Relaxed structures from a DFT study of Li on Ga's site next to interstitial Li in GaN (P63mc)

They can include metastable forms and reference structures, such as a clean host or a free molecule. Learned potentials proposed many of the starting structures, and made any amorphous part.

A periodic cell (Ga149Li2N150, net moment 1 μB), relaxed in HSEsol:
301
Lattice="15.8109 0 0 -7.9054 13.6926 0 0 0 15.4283" pbc="T T T"
Ga 6.327 1.825 -0.001
Ga 9.486 1.825 -0.001
Ga 1.548 4.476 0.046
Ga -1.591 4.566 -0.001
Ga 7.907 4.562 -0.001
Ga -0.051 7.332 0.01
Ga 9.484 7.304 -0.001
Ga 3.222 7.375 0.046
Ga 1.574 10.048 -0.001
Ga -3.165 12.781 -0.001
Ga 6.323 12.78 -0.001
N -0.003 1.825 1.939
N 3.16 1.831 1.933
N 6.323 1.827 1.938
N 9.485 1.826 1.939
N 12.647 1.826 1.939
N -1.584 4.565 1.943
N 4.739 4.566 1.938
N 7.903 4.565 1.938
N 11.064 4.564 1.938
N -3.168 7.304 1.938
N 6.318 7.301 1.933
N 9.482 7.304 1.938
N -4.747 10.043 1.935
N -1.585 10.045 1.938
N 1.578 10.043 1.943
N 4.742 10.043 1.939
N 7.902 10.041 1.937
N -6.326 12.782 1.937
N -3.166 12.783 1.938
N -0.002 12.782 1.938
N 3.161 12.781 1.939
N 6.323 12.78 1.939
N 1.577 4.558 1.967
N -0.013 7.31 1.955
N 3.165 7.309 1.967
Ga 1.579 0.913 2.57
Ga 4.742 0.914 2.569
Ga 7.905 0.914 2.571
Ga 11.066 0.913 2.571
Ga 14.226 0.911 2.572
Ga -0.017 3.644 2.587
Ga 3.169 3.647 2.586
Ga 6.325 3.651 2.571
Ga 9.485 3.651 2.571
Ga 12.643 3.651 2.571
Ga -1.593 6.39 2.579
Ga 1.57 6.396 2.58
Ga 4.75 6.385 2.586
Ga 7.903 6.39 2.569
Ga 11.063 6.39 2.569
Ga -3.166 9.13 2.567
Ga -0.006 9.138 2.579
Ga 3.16 9.146 2.587
Ga 6.322 9.129 2.57
Ga 9.485 9.13 2.569
Ga -4.746 11.867 2.569
Ga -1.584 11.871 2.569
Ga 1.579 11.871 2.571
Ga 4.742 11.87 2.572
Ga 7.904 11.868 2.57
N 1.58 0.914 4.509
N 4.741 0.915 4.508
N 7.904 0.914 4.509
N 11.067 0.913 4.51
N 14.229 0.913 4.511
N 0 3.652 4.52
N 3.16 3.654 4.519
N 6.322 3.652 4.509
N 9.485 3.651 4.509
N 12.647 3.651 4.509
N -1.583 6.39 4.517
N 1.579 6.391 4.515
N 4.74 6.39 4.519
N 7.902 6.39 4.508
N 11.064 6.389 4.507
N -3.166 9.13 4.505
N -0.002 9.13 4.517
N 3.161 9.128 4.52
N 6.322 9.128 4.509
N 9.485 9.129 4.507
N -4.745 11.868 4.507
N -1.583 11.87 4.507
N 1.58 11.869 4.509
N 4.742 11.867 4.511
N 7.904 11.868 4.508
Ga -0.001 1.824 5.147
Ga 3.16 1.824 5.146
Ga 6.324 1.826 5.141
Ga 9.486 1.826 5.143
Ga 12.647 1.826 5.144
Ga -1.586 4.563 5.146
Ga 7.905 4.564 5.141
Ga 11.066 4.564 5.142
Ga -3.168 7.306 5.139
Ga 6.324 7.305 5.146
Ga 9.485 7.304 5.139
Ga -4.745 10.042 5.141
Ga -1.587 10.044 5.139
Ga 1.579 10.045 5.146
Ga 4.744 10.043 5.147
Ga 7.905 10.042 5.141
Ga -6.326 12.78 5.141
Ga -3.164 12.78 5.139
Ga -0.001 12.78 5.142
Ga 3.161 12.781 5.144
Ga 6.323 12.78 5.143
Ga 1.579 4.569 5.157
Ga 4.744 4.563 5.15
Ga -0.002 7.303 5.153
Ga 3.156 7.302 5.157
N 0 1.826 7.083
N 3.161 1.825 7.083
N 6.326 1.825 7.079
N 9.487 1.825 7.081
N 12.649 1.825 7.082
N -1.582 4.56 7.08
N 1.581 4.572 7.097
N 4.745 4.563 7.085
N 7.906 4.563 7.079
N 11.068 4.564 7.08
N -3.168 7.306 7.074
N 0.001 7.302 7.093
N 3.156 7.298 7.097
N 6.324 7.303 7.083
N 9.486 7.304 7.077
N -4.745 10.042 7.079
N -1.587 10.045 7.074
N 1.584 10.043 7.08
N 4.742 10.041 7.083
N 7.905 10.042 7.079
N -6.325 12.78 7.079
N -3.164 12.78 7.077
N 0 12.779 7.08
N 3.162 12.78 7.082
N 6.323 12.78 7.081
Ga 1.578 0.911 7.713
Ga 4.746 0.911 7.709
Ga 7.907 0.911 7.713
Ga 11.068 0.912 7.715
Ga 14.229 0.913 7.716
Ga 6.327 3.649 7.714
Ga -0.001 3.652 7.721
Ga 3.163 3.651 7.717
Ga 9.488 3.65 7.713
Ga 12.649 3.651 7.717
Ga -1.591 6.388 7.703
Ga 4.744 6.389 7.717
Ga 7.908 6.388 7.709
Ga 11.066 6.39 7.712
Ga -3.163 9.129 7.715
Ga -0.003 9.138 7.703
Ga 3.161 9.128 7.721
Ga 6.324 9.131 7.713
Ga 9.486 9.129 7.712
Ga -4.744 11.867 7.712
Ga -1.582 11.868 7.712
Ga 1.581 11.867 7.717
Ga 4.743 11.867 7.716
Ga 7.905 11.867 7.713
Ga 1.576 6.392 7.76
N 4.751 0.908 9.646
N -1.609 6.381 9.629
N 7.914 6.385 9.646
N 11.063 6.387 9.648
N -0.007 9.157 9.629
N -1.581 11.872 9.648
N 1.578 0.909 9.651
N 7.909 0.911 9.651
N 11.07 0.911 9.653
N 14.23 0.912 9.654
N 0.001 3.648 9.656
N 3.173 3.641 9.653
N 6.331 3.647 9.653
N 9.49 3.649 9.651
N 12.65 3.649 9.654
N 1.568 6.397 9.716
N 4.757 6.385 9.653
N -3.163 9.128 9.652
N 3.165 9.129 9.656
N 6.326 9.132 9.651
N 9.486 9.128 9.651
N -4.743 11.867 9.651
N 1.583 11.866 9.654
N 4.744 11.867 9.654
N 7.905 11.867 9.651
Ga -0.001 1.825 10.292
Ga 3.167 1.809 10.269
Ga 6.329 1.822 10.283
Ga 9.49 1.824 10.284
Ga 12.65 1.825 10.286
Ga 1.589 4.533 10.315
Ga -1.579 4.567 10.289
Ga 4.75 4.56 10.284
Ga 7.911 4.562 10.283
Ga 11.071 4.563 10.285
Ga -3.172 7.301 10.291
Ga -0.071 7.344 10.269
Ga 3.193 7.311 10.315
Ga 6.341 7.306 10.269
Ga 9.49 7.302 10.283
Ga -4.743 10.041 10.285
Ga 1.58 10.037 10.289
Ga 4.743 10.042 10.292
Ga 7.907 10.043 10.284
Ga -1.585 10.05 10.291
Ga -6.325 12.777 10.284
Ga -3.16 12.777 10.283
Ga 0.002 12.777 10.285
Ga 3.163 12.779 10.286
Ga 6.324 12.78 10.286
Li 1.449 6.465 11.993
N -0.001 1.825 12.23
N 3.178 1.767 12.208
N 6.331 1.82 12.224
N 9.49 1.823 12.223
N 12.649 1.825 12.225
N 1.629 4.527 12.245
N -1.573 4.564 12.227
N 4.755 4.557 12.229
N 7.913 4.561 12.224
N 11.071 4.56 12.225
N -3.19 7.3 12.226
N 3.217 7.28 12.245
N 6.383 7.318 12.208
N 9.493 7.304 12.221
N -0.134 7.38 12.168
N -4.745 10.042 12.223
N 1.585 10.034 12.227
N 4.743 10.042 12.23
N 7.91 10.045 12.223
N -1.593 10.067 12.226
N -6.326 12.773 12.223
N -3.16 12.773 12.221
N 0.005 12.779 12.225
N 3.162 12.779 12.225
N 6.324 12.78 12.225
Ga 3.175 3.568 12.801
Ga 0.037 3.679 12.847
Ga -1.574 6.404 12.842
Ga 4.822 6.42 12.801
Ga -3.158 9.125 12.848
Ga -0.009 9.115 12.842
Ga 3.157 9.082 12.847
Ga 1.573 0.903 12.851
Ga 4.76 0.892 12.854
Ga 7.913 0.908 12.854
Ga 11.07 0.911 12.855
Ga 14.231 0.915 12.854
Ga 6.335 3.645 12.855
Ga 9.494 3.646 12.854
Ga 12.66 3.653 12.853
Ga 7.932 6.385 12.854
Ga 11.065 6.387 12.856
Ga 6.329 9.14 12.851
Ga 9.489 9.128 12.853
Ga -4.742 11.864 12.853
Ga -1.58 11.87 12.856
Ga 1.585 11.856 12.853
Ga 4.742 11.864 12.854
Ga 7.904 11.867 12.854
Li 2.605 5.798 13.505
N 1.581 0.915 14.794
N 4.744 0.916 14.795
N 7.906 0.915 14.795
N 11.066 0.914 14.796
N 14.223 0.909 14.795
N -0.017 3.638 14.8
N 9.485 3.65 14.795
N 3.156 3.667 14.773
N 6.324 3.651 14.797
N 12.645 3.651 14.796
N -1.59 6.388 14.796
N 4.726 6.387 14.773
N 7.903 6.387 14.795
N 11.06 6.387 14.798
N -3.164 9.129 14.793
N -0.003 9.136 14.796
N 3.164 9.149 14.8
N 6.322 9.127 14.794
N 9.484 9.128 14.794
N -4.744 11.869 14.794
N -1.583 11.874 14.798
N 1.58 11.87 14.796
N 4.743 11.874 14.795
N 7.904 11.867 14.796
N 1.586 6.387 15.063
Ga -0.011 1.813 15.425
Ga 3.164 1.825 15.421
Ga 12.645 1.826 15.426
Ga 4.747 4.562 15.426
Ga 11.065 4.563 15.426
Ga -3.171 7.303 15.423
Ga 6.326 7.301 15.421
Ga -4.744 10.041 15.423
Ga -1.587 10.048 15.423
Ga 7.906 10.041 15.425
Ga 4.749 10.057 15.425
Ga -6.324 12.779 15.425
Ga 0 12.782 15.426
Ga 3.16 12.782 15.426

A periodic cell (Ga149Li2N150, charge -1), relaxed in HSEsol:
301
Lattice="15.8109 0 0 -7.9054 13.6926 0 0 0 15.4283" pbc="T T T"
Ga 6.325 1.825 0
Ga 9.487 1.825 0
Ga 12.648 1.827 -0.001
Ga 1.545 4.576 0.028
Ga 7.906 4.564 0
Ga 3.134 7.328 0.028
Ga 9.482 7.304 0
Ga -3.165 12.782 0
Ga 3.16 12.779 -0.001
Ga 6.322 12.781 0
N -0.003 1.822 1.941
N 3.161 1.829 1.933
N 6.323 1.826 1.94
N 9.485 1.826 1.94
N 12.647 1.826 1.94
N -1.584 4.564 1.94
N 4.741 4.565 1.936
N 7.904 4.564 1.94
N 11.065 4.564 1.939
N -3.167 7.304 1.937
N -0.007 7.307 1.934
N 6.321 7.301 1.933
N 9.483 7.304 1.94
N -4.747 10.043 1.936
N -1.585 10.045 1.937
N 1.579 10.044 1.94
N 4.744 10.045 1.941
N 7.903 10.041 1.939
N -6.326 12.781 1.939
N -3.165 12.782 1.94
N -0.001 12.782 1.939
N 3.161 12.781 1.94
N 6.323 12.78 1.941
N 1.577 4.551 1.966
N 3.172 7.312 1.966
Ga 1.58 0.916 2.569
Ga 4.74 0.915 2.569
Ga 7.904 0.913 2.571
Ga 11.067 0.913 2.572
Ga 14.228 0.913 2.572
Ga -0.007 3.648 2.578
Ga 3.161 3.652 2.578
Ga 6.321 3.653 2.57
Ga 9.486 3.652 2.571
Ga 12.648 3.653 2.569
Ga -1.579 6.394 2.563
Ga 1.575 6.393 2.557
Ga 4.742 6.39 2.578
Ga 7.902 6.391 2.569
Ga 11.067 6.391 2.567
Ga -3.163 9.129 2.565
Ga -0.003 9.124 2.563
Ga 3.161 9.136 2.578
Ga 6.321 9.128 2.569
Ga 9.485 9.13 2.569
Ga -4.745 11.867 2.569
Ga -1.582 11.867 2.567
Ga 1.579 11.866 2.569
Ga 4.742 11.868 2.572
Ga 7.904 11.868 2.57
N 1.581 0.914 4.51
N 4.741 0.914 4.509
N 7.905 0.913 4.51
N 11.067 0.913 4.512
N 14.229 0.913 4.512
N -0.003 3.65 4.515
N 3.164 3.651 4.516
N 6.323 3.652 4.51
N 9.485 3.651 4.51
N 12.646 3.65 4.509
N -1.584 6.389 4.507
N 1.58 6.39 4.505
N 4.744 6.388 4.516
N 7.903 6.39 4.509
N 11.065 6.389 4.507
N -3.165 9.13 4.504
N -0.001 9.13 4.507
N 3.162 9.131 4.515
N 6.323 9.128 4.51
N 9.485 9.129 4.508
N -4.745 11.867 4.508
N -1.582 11.869 4.507
N 1.581 11.869 4.509
N 4.743 11.867 4.512
N 7.904 11.867 4.51
Ga -0.001 1.827 5.147
Ga 3.161 1.827 5.146
Ga 6.324 1.826 5.141
Ga 9.486 1.825 5.144
Ga 12.648 1.827 5.144
Ga -1.582 4.565 5.142
Ga 1.579 4.569 5.143
Ga 4.742 4.564 5.149
Ga 7.904 4.564 5.141
Ga 11.068 4.565 5.142
Ga -3.163 7.303 5.136
Ga 0.001 7.302 5.139
Ga 3.157 7.302 5.143
Ga 6.322 7.303 5.146
Ga 9.486 7.303 5.139
Ga -4.743 10.041 5.141
Ga -1.582 10.041 5.136
Ga 1.58 10.041 5.142
Ga 4.741 10.041 5.147
Ga 7.904 10.041 5.141
Ga -6.325 12.781 5.141
Ga -3.163 12.78 5.139
Ga -0.001 12.779 5.142
Ga 3.161 12.779 5.144
Ga 6.323 12.78 5.145
N -0.001 1.828 7.084
N 3.161 1.826 7.084
N 6.326 1.826 7.08
N 9.487 1.825 7.082
N 12.649 1.825 7.083
N -1.58 4.56 7.077
N 1.582 4.567 7.081
N 4.744 4.564 7.085
N 7.906 4.562 7.08
N 11.068 4.563 7.08
N -3.167 7.305 7.072
N -0.001 7.303 7.076
N 3.16 7.3 7.081
N 6.324 7.303 7.084
N 9.486 7.303 7.077
N -4.744 10.042 7.08
N -1.585 10.043 7.072
N 1.584 10.042 7.077
N 4.741 10.04 7.084
N 7.905 10.042 7.08
N -6.325 12.779 7.08
N -3.163 12.779 7.077
N 0.001 12.779 7.08
N 3.162 12.779 7.083
N 6.323 12.78 7.083
Ga 1.578 0.913 7.714
Ga 4.745 0.912 7.71
Ga 7.906 0.911 7.715
Ga 11.069 0.912 7.716
Ga 14.231 0.915 7.719
Ga 0.005 3.657 7.725
Ga 3.158 3.656 7.722
Ga 6.324 3.651 7.716
Ga 9.488 3.651 7.715
Ga 12.652 3.653 7.717
Ga -1.584 6.389 7.706
Ga 1.578 6.391 7.735
Ga 4.737 6.391 7.722
Ga 7.907 6.389 7.71
Ga 11.069 6.391 7.712
Ga -3.161 9.127 7.714
Ga -0.001 9.131 7.706
Ga 3.159 9.121 7.725
Ga 6.322 9.131 7.714
Ga 9.486 9.128 7.713
Ga -4.744 11.867 7.713
Ga -1.581 11.865 7.712
Ga 1.581 11.863 7.717
Ga 4.742 11.864 7.719
Ga 7.904 11.867 7.714
N 4.75 0.908 9.645
N -1.599 6.382 9.628
N 7.912 6.386 9.645
N 11.065 6.388 9.648
N -0.002 9.147 9.628
N -1.581 11.87 9.648
N 1.576 0.91 9.65
N 7.908 0.911 9.653
N 11.07 0.911 9.654
N 14.232 0.914 9.656
N 3.165 3.648 9.656
N 6.329 3.648 9.654
N 9.489 3.649 9.653
N 12.651 3.65 9.654
N 0.007 3.657 9.658
N 1.571 6.395 9.664
N 4.747 6.388 9.656
N -3.162 9.128 9.651
N 3.161 9.119 9.658
N 6.324 9.134 9.65
N 9.486 9.129 9.651
N -4.744 11.867 9.651
N 1.583 11.866 9.654
N 4.744 11.864 9.656
N 7.904 11.867 9.652
Ga 0.002 1.837 10.295
Ga 3.163 1.817 10.265
Ga 6.327 1.823 10.284
Ga 9.489 1.824 10.285
Ga 12.651 1.827 10.288
Ga -1.573 4.57 10.29
Ga 1.587 4.579 10.346
Ga 4.743 4.564 10.287
Ga 7.909 4.563 10.284
Ga 11.072 4.565 10.286
Ga -3.16 7.299 10.29
Ga -0.029 7.319 10.29
Ga 3.152 7.29 10.346
Ga 6.332 7.306 10.265
Ga 9.49 7.302 10.284
Ga -4.741 10.039 10.285
Ga -1.577 10.04 10.29
Ga 1.579 10.031 10.29
Ga 4.734 10.034 10.295
Ga 7.905 10.042 10.285
Ga -6.326 12.779 10.285
Ga -3.16 12.777 10.284
Ga 0.001 12.775 10.286
Ga 3.162 12.777 10.288
Ga 6.323 12.78 10.289
N -0.003 1.826 12.232
N 3.177 1.754 12.203
N 6.33 1.821 12.225
N 9.49 1.824 12.225
N 12.648 1.825 12.227
N 1.631 4.524 12.249
N -1.574 4.564 12.226
N 4.75 4.56 12.232
N 7.912 4.561 12.225
N 11.069 4.56 12.226
N -3.204 7.302 12.223
N 3.221 7.279 12.249
N 6.393 7.325 12.203
N 9.491 7.305 12.222
N -0.176 7.404 12.151
N -4.748 10.044 12.223
N 1.584 10.035 12.226
N 4.741 10.043 12.232
N 7.91 10.048 12.224
N -1.602 10.077 12.223
N -6.328 12.772 12.224
N -3.162 12.775 12.222
N 0.004 12.78 12.226
N 3.162 12.78 12.227
N 6.322 12.781 12.227
Li 1.346 6.525 12.649
Ga 3.164 3.551 12.795
Ga -1.587 6.409 12.842
Ga 4.831 6.438 12.795
Ga -3.159 9.126 12.846
Ga -0.02 9.124 12.842
Ga 1.569 0.903 12.852
Ga 4.759 0.892 12.857
Ga 7.912 0.909 12.856
Ga 11.071 0.911 12.857
Ga 14.232 0.918 12.857
Ga 6.328 3.649 12.857
Ga 9.493 3.647 12.856
Ga 0.044 3.686 12.857
Ga 12.662 3.656 12.854
Ga 7.931 6.386 12.857
Ga 11.062 6.387 12.859
Ga 3.154 9.073 12.857
Ga 6.327 9.143 12.852
Ga 9.488 9.129 12.854
Ga -4.743 11.865 12.854
Ga -1.582 11.873 12.859
Ga 1.584 11.853 12.854
Ga 4.74 11.862 12.857
Ga 7.902 11.868 12.857
Li 2.782 5.696 13.566
N 1.581 0.916 14.794
N 4.741 0.918 14.797
N 7.905 0.914 14.797
N 11.066 0.913 14.798
N 14.226 0.911 14.798
N -0.012 3.645 14.807
N 6.327 3.649 14.798
N 3.155 3.672 14.769
N 9.485 3.65 14.797
N 12.644 3.65 14.797
N -1.589 6.39 14.793
N 4.721 6.385 14.769
N 7.899 6.389 14.797
N 11.06 6.389 14.8
N -3.166 9.13 14.792
N -0.004 9.135 14.794
N 3.162 9.141 14.807
N 6.321 9.127 14.794
N 9.483 9.128 14.795
N -4.745 11.869 14.795
N -1.585 11.873 14.8
N 1.579 11.871 14.797
N 4.743 11.87 14.798
N 7.904 11.867 14.798
N 1.596 6.381 14.859
Ga -0.005 1.829 15.426
Ga 3.158 1.842 15.419
Ga -1.584 4.57 15.421
Ga 4.746 4.563 15.423
Ga 11.067 4.564 15.426
Ga -3.159 7.302 15.421
Ga 0.026 7.287 15.391
Ga 6.307 7.298 15.419
Ga -4.743 10.041 15.422
Ga -1.579 10.038 15.421
Ga 1.574 10.041 15.421
Ga 4.738 10.044 15.426
Ga 7.902 10.04 15.426
Ga -6.325 12.783 15.426
Ga -0.001 12.779 15.426
